Simulation summary

the gas-phase abstraction WF6 + SiCl3 → WF5 + SiCl3F by PW6B95-D3(BJ)//ωB97X-D3(BJ) (remark: the same calculation in ωB97M-V missed its lab check on transition metals' reaction enthalpies; strong spin-orbit coupling is left out) => 298 K reaction enthalpy -138.4 kJ/mol
the gas-phase oxidative addition Rh(acac)(CO) + HCl → RhH(acac)Cl(CO), acac: acetylacetonate by r2SCAN-D4//ωB97X-D3(BJ) (remark: the same calculation in ωB97M-V missed its lab check on transition metals' reaction enthalpies) => 298 K reaction enthalpy -143.4 kJ/mol
the gas-phase ligand exchange RhCl(CO)2 + Si2H6 → RhH(CO)2 + SiH3SiH2Cl by r2SCAN-D4//ωB97X-D3(BJ) (remark: not checked against measurements) => 298 K reaction enthalpy 10.4 kJ/mol
gas-phase reaction CoCl2 → CoCl + Cl by ωB97M(2)//PBE0-D3(BJ) => ΔH_298K of reaction 404.0 kJ/mol
insertion channel of the gas-phase SiF₂ + TiI₄ reaction leading to Ti(SiF₂I)I₃ by ωB97M-V//ωB97X-D3(BJ) (remark: this method missed its lab check on transition metals' reaction enthalpies; the bond is only partly broken in the product) => 298 K reaction enthalpy -45.2 kJ/mol, Gibbs free energy of reaction at 100 °C and 1 bar 11.6 kJ/mol, Gibbs free energy of reaction at 200 °C and 1 bar 27.2 kJ/mol, Gibbs free energy of reaction at 300 °C and 1 bar 42.7 kJ/mol, Gibbs free energy of reaction at 400 °C and 1 bar 58.1 kJ/mol
the gas-phase reaction NbMe5 + NH3 → NbMe4(NH2) + CH4 by PBE0-D3(BJ) (remark: not checked against measurements) => ΔH_298K for the reaction -99.0 kJ/mol, reaction entropy ΔS<sub>r</sub> (298 K, 1 bar) -12 J/(mol K)
vapor-phase oxidative insertion of the acetylacetonate complex Ir(acac) into HI yielding IrH(acac)I, acac: acetylacetonate by r2SCAN-D4//ωB97X-D3(BJ) (remark: the same calculation in ωB97M-V missed its lab check on transition metals' reaction enthalpies) => 298 K reaction enthalpy -293.9 kJ/mol
gas-phase reaction MoO3 → MoO2 + O by optB88-vdW//PBE0-D3(BJ) (remark: not checked against measurements) => ΔH_298K of reaction 628.0 kJ/mol
gas-phase reaction Sn(tBu)(NMe2)3 → SnH(NMe2)3 + Me2C=CH2 by r2SCAN-D4//PBE0-D3(BJ) (remark: not checked against measurements) => ΔH_298K for the reaction 86.5 kJ/mol
gas-phase reaction SiCl3I → SiCl3 + I by RPBE//PBE0-D3(BJ) => ΔH_298K of reaction 252.8 kJ/mol
insertion channel of the gas-phase SiCl<sub>2</sub> + InF<sub>3</sub> reaction leading to In(SiCl<sub>2</sub>F)F<sub>2</sub> by r2SCAN-D4//ωB97X-D3(BJ) => 298 K reaction enthalpy -294.5 kJ/mol
gas-phase reaction Si3H8 → SiH3SiHSiH3 + H by rev-vdW-DF2//PBE0-D3(BJ) (remark: not checked against measurements) => ΔH_298K of reaction 355.3 kJ/mol
reaction of In(CH<sub>3</sub>)<sub>3</sub> with Si<sub>2</sub>H<sub>6</sub> to form In(SiH<sub>3</sub>)(CH<sub>3</sub>)<sub>2</sub> and SiH<sub>3</sub>CH<sub>3</sub> in the gas phase by r2SCAN-D4//ωB97X-D3(BJ) (remark: not checked against measurements) => 298 K reaction enthalpy -45.8 kJ/mol
gas-phase reaction SiCl(CH3)3 + Si(OH)(NH2)3 → Si(CH3)3(OSi(NH2)3) + HCl, second reactant: a molecular model of a silanol on nitride; surface modeled: silicon nitride by PW6B95-D3(BJ)//ωB97X-D3(BJ) (remark: not checked against measurements) => 298 K reaction enthalpy -13.7 kJ/mol
the gas-phase reaction Si(CH3)3(N(CH3)2) + Si(O)(OSiH3)3 → Si(CH3)3(N(CH2)(CH3)) + Si(OH)(OSiH3)3, second reactant: a molecular model of a non-bridging oxygen, which is an Si-O radical; surface modeled: silica by r2SCAN-D4//ωB97X-D3(BJ) (remark: not checked against measurements) => 298 K reaction enthalpy -130.1 kJ/mol
formation of Mo(N(CH<sub>3</sub>)<sub>2</sub>)Cl<sub>3</sub> and SiH<sub>3</sub>Cl from MoCl<sub>4</sub> and SiH<sub>3</sub>N(CH<sub>3</sub>)<sub>2</sub> by gas-phase ligand exchange by CCSD(T)//ωB97X-D3(BJ) (remark: not checked against measurements) => 298 K reaction enthalpy -38.9 kJ/mol
gas-phase reaction of Rh(CH<sub>2</sub>CHCH<sub>2</sub>)(CO) with CH<sub>3</sub>CH<sub>2</sub>I giving the oxidative-addition product Rh(CH<sub>2</sub>CHCH<sub>2</sub>)(C<sub>2</sub>H<sub>5</sub>)I(CO) by r2SCAN-D4//ωB97X-D3(BJ) (remark: the same calculation in ωB97M-V missed its lab check on transition metals' reaction enthalpies) => 298 K reaction enthalpy -158.6 kJ/mol
Ir(acac)(CO) + CH<sub>3</sub>OH → IrH(CH<sub>3</sub>O)(acac)(CO) (oxidative addition, gas phase), acac: acetylacetonate by ωB97M-V//ωB97X-D3(BJ) (remark: this method missed its lab check on transition metals' reaction enthalpies) => 298 K reaction enthalpy -120.4 kJ/mol, Gibbs free energy of reaction at 100 °C and 1 bar -57.5 kJ/mol, Gibbs free energy of reaction at 200 °C and 1 bar -40.3 kJ/mol, Gibbs free energy of reaction at 300 °C and 1 bar -23.2 kJ/mol, Gibbs free energy of reaction at 400 °C and 1 bar -6.2 kJ/mol
gas-phase reaction SiMe3(OMe) + HF → SiMe3F + MeOH by ωB97M-V//PBE0-D3(BJ) (remark: not checked against measurements) => ΔH_298K for the reaction -45.9 kJ/mol, free energy change ΔG for the reaction at 298 K, 1 bar -50 kJ/mol, free energy change ΔG for the reaction at 500 K, 1 bar -53 kJ/mol, free energy change ΔG for the reaction at 700 K, 1 bar -56 kJ/mol
the gas-phase protolysis RhCl(CO)2 + N2H4 → Rh(NH2NH)(CO)2 + HCl by ωB97M-V//ωB97X-D3(BJ) (remark: this method missed its lab check on transition metals' reaction enthalpies) => 298 K reaction enthalpy -4.6 kJ/mol, Gibbs free energy of reaction at 100 °C and 1 bar 6.1 kJ/mol, Gibbs free energy of reaction at 200 °C and 1 bar 8.7 kJ/mol, Gibbs free energy of reaction at 300 °C and 1 bar 11.2 kJ/mol, Gibbs free energy of reaction at 400 °C and 1 bar 13.5 kJ/mol
gas-phase reaction Cl2 → 2 Cl by RPBE//PBE0-D3(BJ) (remark: not checked against measurements) => ΔH_298K of reaction 241.7 kJ/mol
the gas-phase reaction SiBr(CH3)3 → Si(CH2)(CH3)2 + HBr by r2SCAN+rVV10//PBE0-D3(BJ) (remark: not checked against measurements) => ΔH_298K of reaction 326.5 kJ/mol
the gas-phase reaction Nb(NEtMe)5 → NbH(NEtMe)4 + MeN=CHMe by PBE0-D3(BJ) (remark: not checked against measurements) => ΔH_298K for the reaction 126.7 kJ/mol, reaction entropy ΔS<sub>r</sub> (298 K, 1 bar) 211 J/(mol K)
the gas-phase reaction Al(C2H5)Br2 → Al(CH2)Br2 + CH3 by ωB97M-V//PBE0-D3(BJ) (remark: not checked against measurements) => ΔH_298K of reaction 351.6 kJ/mol